First-principles data

adsorbed Fe cluster of size n = 5 on Ru(0001) (most stable 3D or vertical isomer) was studied in r2SCAN+rVV10 (remark: the program warned about an electronic state), where its minimum Fe–Fe distance within the cluster equals 2.37 angstrom, its minimum distance to surface Ru atoms equals 2.42 angstrom, its net Bader charge of the cluster equals 1.18 e, its net spin magnetisation of the cluster by Hirshfeld partitioning equals 16.2 μ_B and its cluster adhesion energy referenced to the unrelaxed gas-phase cluster in its supported shape (positive means bound) equals 11.96 eV.

Fe2 cluster adsorbed on monolayer MoS₂ (most stable 3D or vertical isomer) was studied in r2SCAN+rVV10, where its minimum Fe–Fe distance within the cluster equals 2.19 angstrom, its minimum distance to surface S atoms equals 2.21 angstrom, its net Bader charge of the cluster equals 0.61 e, its net spin magnetisation of the cluster by Hirshfeld partitioning equals 6.1 μ_B and its cluster adhesion energy referenced to the unrelaxed gas-phase cluster in its supported shape (positive means bound) equals 2.14 eV.

Within r2SCAN+rVV10, Fe_2 cluster on graphene (most stable 3D or vertical isomer) is found to have a minimum Fe–Fe distance within the cluster of 2.11 angstrom, a minimum distance to surface C atoms of 2.27 angstrom, a net Bader charge of the cluster of 0.37 e, a net spin magnetisation of the cluster by Hirshfeld partitioning of 6.2 μ_B and a cluster adhesion energy referenced to the unrelaxed gas-phase cluster in its supported shape (positive means bound) of 1.11 eV.

Within GGA-PBEsol, iron cluster (n = 5) on a bare TiN(111) substrate with an titanium-terminated surface (lowest-energy flat-lying configuration) (remark: the slab's magnetism may be an artefact; its magnetic state differs between methods) is found to have a minimum Fe–Fe distance within the cluster of 2.27 angstrom, a minimum distance to surface Ti atoms of 2.33 angstrom, a net Bader charge of the cluster of -2.58 e, a net spin magnetisation of the cluster by Hirshfeld partitioning of 11.1 μ_B and a cluster adhesion energy referenced to the unrelaxed gas-phase cluster in its supported shape (positive means bound) of 13.22 eV.

Fe2/H-Si(111), with one H on every top Si atom (most stable isomer identified, with any surface reaction) was studied in r2SCAN+rVV10 (remark: it reacts with the surface, and a lower structure may well be missing), where its minimum Fe–Fe distance within the cluster equals 2.32 angstrom, its minimum distance to surface H atoms equals 1.66 angstrom, its net spin magnetisation of the cluster by Hirshfeld partitioning equals 4.2 μ_B and its cluster adhesion energy referenced to the unrelaxed gas-phase cluster in its supported shape (positive means bound) equals 3.60 eV.

a 6-atom Fe cluster on bare monoclinic HfO2(-111) (lowest flat-lying form) was studied in r2SCAN+rVV10 (remark: the flat form isn't level), where its minimum Fe–Fe distance within the cluster equals 2.30 angstrom, its minimum distance to surface O atoms equals 1.89 angstrom, its net Bader charge of the cluster equals 0.81 e, its net spin magnetisation of the cluster by Hirshfeld partitioning equals 18.6 μ_B and its cluster adhesion energy referenced to the unrelaxed gas-phase cluster in its supported shape (positive means bound) equals 8.09 eV.

Fe2 cluster adsorbed on monolayer WSe₂ (most stable 3D or vertical isomer) was studied in r2SCAN+rVV10, where its minimum Fe–Fe distance within the cluster equals 2.17 angstrom, its minimum distance to surface Se atoms equals 2.34 angstrom, its net Bader charge of the cluster equals 0.40 e, its net spin magnetisation of the cluster by Hirshfeld partitioning equals 6.1 μ_B and its cluster adhesion energy referenced to the unrelaxed gas-phase cluster in its supported shape (positive means bound) equals 1.57 eV.